First-principles data

W2Mo3S2Se8 (Cm) by PET-MAD-S 1.6+D3(BJ) (machine-learned potential) => formation enthalpy -0.77 eV per atom